Task: estimate the a learned potential, on slabs that it relaxed and DFT didn't result for cubic SnCu4Mn (space group F-43m, no. 216) (face: (1 0 0)).
Answer: Wulff-averaged surface energy from slabs optimized by a machine learning interatomic potential without DFT relaxation 1.49 J/m^2, surface area share of the dominant form in the equilibrium morphology (slabs relaxed by ML potential, not DFT) 29 %, equilibrium crystal shape (ECS) flatness (slabs relaxed by ML potential, not DFT) 1, Wulff shape elongation (MLIP-relaxed slabs, no DFT relaxation) 1, Wulff particle sphericity Ψ (surface slabs relaxed by a machine-learning force field, not DFT) 0.98 and Wulff area fraction of {100} from slabs relaxed with a machine-learned potential and not with DFT 11 %

Task: estimate the a learned potential, on slabs that it relaxed and DFT didn't result for hexagonal Fe2Te (space group P63/mcm, no. 193).
Answer: Wulff-averaged surface energy from slabs optimized by a machine learning interatomic potential without DFT relaxation 0.65 J/m^2, surface area share of the dominant form in the equilibrium morphology (slabs relaxed by ML potential, not DFT) 72 %, equilibrium crystal shape (ECS) flatness (slabs relaxed by ML potential, not DFT) 1, Wulff shape elongation (MLIP-relaxed slabs, no DFT relaxation) 1.94 and Wulff particle sphericity Ψ (surface slabs relaxed by a machine-learning force field, not DFT) 0.86

Task: estimate the a learned potential, on slabs that it relaxed and DFT didn't result for BaMgGa2 (space group I41/amd) (face: (0 0 1)).
Answer: Wulff-averaged surface energy from slabs optimized by a machine learning interatomic potential without DFT relaxation 0.45 J/m^2, surface area share of the dominant form in the equilibrium morphology (slabs relaxed by ML potential, not DFT) 21 %, equilibrium crystal shape (ECS) flatness (slabs relaxed by ML potential, not DFT) 1, Wulff shape elongation (MLIP-relaxed slabs, no DFT relaxation) 1.1, Wulff particle sphericity Ψ (surface slabs relaxed by a machine-learning force field, not DFT) 0.98 and Wulff area fraction of {001} from slabs relaxed with a machine-learned potential and not with DFT 0.00 %

Task: estimate the a learned potential, on slabs that it relaxed and DFT didn't result for orthorhombic aluminum fluoride (AlF3) (space group Pmmn, no. 59).
Answer: Wulff-averaged surface energy from slabs optimized by a machine learning interatomic potential without DFT relaxation 0.73 J/m^2, surface area share of the dominant form in the equilibrium morphology (slabs relaxed by ML potential, not DFT) 29 %, equilibrium crystal shape (ECS) flatness (slabs relaxed by ML potential, not DFT) 1.19, Wulff shape elongation (MLIP-relaxed slabs, no DFT relaxation) 1.47 and Wulff particle sphericity Ψ (surface slabs relaxed by a machine-learning force field, not DFT) 0.86